tetragonal rutile SnO₂
functional: the RPA on a reaction (on r2SCAN's orbitals)
average potential for lithium uptake down to 1.5 V in the random phase approximation: 2.00 V

α-Bi2O3 (P21/c), reaction: cathode_Li
functional: the RPA on a reaction (on r2SCAN's orbitals)
average potential for lithium uptake down to 1.5 V in the random phase approximation: 1.99 V

Na3CrF6 (P21/c)
functional: the RPA on a reaction (on r2SCAN's orbitals)
average potential for lithium uptake down to 1.5 V in the random phase approximation: 2.17 V

O5 Sn2 Zn1 (Cmcm, no. 63)
functional: the RPA on a reaction (on r2SCAN's orbitals, with some energies from r2SCAN)
remark: from its rivals
average potential for lithium uptake down to 1.5 V in the random phase approximation: 2.00 V